Within HSE06, a regular As-As bond with added 2 H near the interface of Al2O3 on As-terminated In0.5Ga0.5As(001) (1.2 Å beneath the top (001) surface of In0.5Ga0.5As, As-terminated, in contact with Al2O3, interface 1) (remark: one site in one model; this method missed its lab check) is found to have a Fermi-contact term A_iso for As-75, atom of highest spin density, q = +1 of 157.9 MHz.
Within HSE06, an As dangling bond (backed by three Ga) near the interface of HfO2 on GaAs(110) (1.1 Å into the GaAs from interface 2, the lower (110) face of GaAs against HfO2) (remark: one site in one model; this method missed its lab check) is found to have a Fermi-contact term A_iso for As-75, atom of highest spin density, q = 0 of 155.3 MHz.